Calculated properties

WO3 (space group Pm-3m) | DFT-PBEsol | energy relative to the P21/c phase 20.96 meV per atom
CdMgO2 (space group R-3m) | PW91 | average electron effective mass 0.23 m0